First-principles data

[SevenNet-l3i5 (machine-learned potential)] ZnSn₂O₂Cl₂ in No. 12 (remark: without LO-TO splitting): highest-frequency Γ mode without LO–TO splitting = 482 cm^-1
[PET-OMAD-S (machine-learned potential)] ordered CuGaSeTe₀.₅S₀.₅ in No. 1 (remark: without LO-TO splitting): highest-frequency Γ mode without LO–TO splitting = 307 cm^-1
[r2SCAN+D3(BJ)] C₁₈H₁₄O₂S₂ in No. 2, at p = 1 GPa (remark: without LO-TO splitting): highest-frequency Γ mode without LO–TO splitting = 3214 cm^-1
[r2SCAN] ordered Sn₁.₅SiGe₀.₅N₄ in No. 8 (remark: without LO-TO splitting): highest-frequency Γ mode without LO–TO splitting = 889 cm^-1